strontium lead tin oxide (Sr2PbSnO6) (C2/m), biaxially strained by +3% in the (001) plane; DFT-PBE; energy relative to the unstrained cell: 14.47 meV/atom; mean in-plane stress, positive in tension: 5.256 GPa
MoSTe, sheet, +1% uniaxial strain along a shortest lattice vector; Stillinger-Weber (force field); energy relative to the unstrained cell: 0.762 meV/atom; uniaxial stress, positive in tension: 0.738 N/m
Cd2SeS (P-4m2), +0.75% biaxial strain in the (001) plane; SevenNet-0 (machine-learned potential); energy relative to the unstrained cell: 0.383 meV/atom; mean in-plane stress, positive in tension: 0.290 GPa
intermetallic NbRuCuAl (Pmmm), biaxially strained by +0.8% in the (001) plane; MACE-MPA-0 (machine-learned potential) (remark: doubtful: it relaxed to a cell whose proportions differ from the given one's by over 8%); energy relative to the unstrained cell: 2.296 meV/atom; mean in-plane stress, positive in tension: 3.078 GPa
KNaNiF4 (Fmm2), +2% biaxial strain in the (110) plane, other dimensions held; PET-OMat-S+D3(BJ) (machine-learned potential); energy relative to the unstrained cell: 4.236 meV/atom; mean in-plane stress, positive in tension: 2.243 GPa
Cd6S3SeTe2 (P3m1), +0.75% [11-20] uniaxial strain; Stillinger-Weber (force field); energy relative to the unstrained cell: 0.337 meV/atom; uniaxial stress, positive in tension: 0.521 GPa
yttrium scandium aluminum nitride (Y3Sc2AlN6) (P3m1), biaxially strained by -2% in the (0001) plane; DFT-PBE; energy relative to the unstrained cell: 13.39 meV/atom; mean in-plane stress, positive in tension: -8.643 GPa
c-boron arsenide, (001) in-plane biaxial strain of +1%, no out-of-plane cell relaxation; SevenNet-l3i5 (machine-learned potential); energy relative to the unstrained cell: 2.440 meV/atom; mean in-plane stress, positive in tension: 2.754 GPa
2H-silver, (0001) in-plane biaxial strain of +1.5%, no out-of-plane cell relaxation; EAM (force field); energy relative to the unstrained cell: 5.502 meV/atom; mean in-plane stress, positive in tension: 3.279 GPa
MnP-type nickel monosilicide, uniaxially strained by +2.4% along [001], zero transverse strain; CHGNet 0.3.0 (machine-learned potential) (remark: doubtful: it relaxed to a cell whose proportions differ from the given one's by over 8%); energy relative to the unstrained cell: 3.308 meV/atom; uniaxial stress, positive in tension: 3.467 GPa
zirconium titanium platinum silicide (Zr3TiPt4Si4) (Pm), biaxially strained by +2% in the (001) plane; DFT-r2SCAN; energy relative to the unstrained cell: 13.23 meV/atom; mean in-plane stress, positive in tension: 6.480 GPa
TiGeSi2N4O2 (P1), uniaxially strained by +2.4% along [010], zero transverse strain; MACE-MPA-0 (machine-learned potential); energy relative to the unstrained cell: 4.507 meV/atom; uniaxial stress, positive in tension: 4.444 GPa
zirconium titanate (I-4m2), (001) in-plane biaxial strain of -3%, no out-of-plane cell relaxation; DFT-PBE; energy relative to the unstrained cell: 34.53 meV/atom; mean in-plane stress, positive in tension: -15.10 GPa
In4SiGe3O14 (R-3m), uniaxially strained by -3% along [1-100], zero transverse strain; PET-OMat-S (machine-learned potential); energy relative to the unstrained cell: 9.793 meV/atom; uniaxial stress, positive in tension: -10.13 GPa
LiH (Fm-3m), -1% biaxial strain in the (001) plane; rev-vdW-DF2; energy relative to the unstrained cell: 0.705 meV/atom; mean in-plane stress, positive in tension: -0.967 GPa
barium monogermanide (Cmcm), +2% [001] uniaxial strain; DFT-PBE (remark: doubtful: it includes the strain energy of another functional's geometry); energy relative to the unstrained cell: -2.972 meV/atom
HfSnTe3S (Pm), +4.5% shear deformation between [010] and [100]; r2SCAN+D3(BJ); energy relative to the unstrained cell: 1.134 meV/atom; shear stress: 0.262 GPa
AgCu (P4/mmm), -1.5% uniaxial strain along [001]; DFT-r2SCAN (remark: doubtful: the k-mesh, or the interpolation on it, may be too coarse); energy relative to the unstrained cell: 0.931 meV/atom; uniaxial stress, positive in tension: -0.902 GPa
InGaPAs (P3m1), (0001) in-plane biaxial strain of +3%, no out-of-plane cell relaxation; SevenNet-l3i5 (machine-learned potential); energy relative to the unstrained cell: 17.91 meV/atom; mean in-plane stress, positive in tension: 3.548 GPa
MgCo2O4 (Pmmn), -2.4% biaxial strain in the (100) plane; DFT-r2SCAN; energy relative to the unstrained cell: 13.67 meV/atom; mean in-plane stress, positive in tension: -9.939 GPa
intermetallic Pt2CuIn (P4/mmm), uniaxially strained by +2% along [100], zero transverse strain; PET-OMat-S (machine-learned potential); energy relative to the unstrained cell: 4.556 meV/atom; uniaxial stress, positive in tension: 4.396 GPa
cadmium germanium arsenide (Aem2), biaxially strained by -0.8% in the (100) plane; DFT-r2SCAN; energy relative to the unstrained cell: 1.186 meV/atom; mean in-plane stress, positive in tension: -0.889 GPa
Sn3SiO8 (C2/m), (001) in-plane biaxial strain of +1%, no out-of-plane cell relaxation; PET-OMAD-S (machine-learned potential); energy relative to the unstrained cell: 3.246 meV/atom; mean in-plane stress, positive in tension: 4.641 GPa
manganese sulfide (P6_3/mmc), -2.4% [0001] uniaxial strain; PET-OMat-S (machine-learned potential); energy relative to the unstrained cell: 2.630 meV/atom; uniaxial stress, positive in tension: -2.789 GPa
GaBP2 (P3m1), -1% uniaxial strain along [0001]; DFT-PBE; energy relative to the unstrained cell: 1.458 meV/atom; uniaxial stress, positive in tension: -2.882 GPa
Ge5SiN8 (R-3m), -1.6% biaxial strain in the (0001) plane; DFT-PBEsol; energy relative to the unstrained cell: 10.18 meV/atom; mean in-plane stress, positive in tension: -10.79 GPa
AgSeVO5 (Pbcm), biaxially strained by -1.5% in the (100) plane; MACE-MPA-0 (machine-learned potential); energy relative to the unstrained cell: 2.087 meV/atom; mean in-plane stress, positive in tension: -0.561 GPa
aluminum indium oxide (AlIn3O6) (R3), (0001) in-plane biaxial strain of +1.6%, no out-of-plane cell relaxation; PET-OMat-S (machine-learned potential); energy relative to the unstrained cell: 7.854 meV/atom; mean in-plane stress, positive in tension: 6.363 GPa
titanium orthosilicate (Cmmm), +3% [001] uniaxial strain; revPBE; energy relative to the unstrained cell: 10.23 meV/atom; uniaxial stress, positive in tension: 11.31 GPa
iridium palladium silicide (IrPd3Si4) (Pm), +3% [001] uniaxial strain; MACE-MPA-0 (machine-learned potential); energy relative to the unstrained cell: 5.147 meV/atom; uniaxial stress, positive in tension: 3.744 GPa
AlBN2 (Imm2), +0.8% [010] uniaxial strain; PBE+D3(BJ); energy relative to the unstrained cell: 0.065 meV/atom; uniaxial stress, positive in tension: 0.281 GPa
Cd4Se3Te (P3m1), +3% uniaxial strain along [0001], other dimensions held; bond-order (force field); energy relative to the unstrained cell: 6.336 meV/atom; uniaxial stress, positive in tension: 2.301 GPa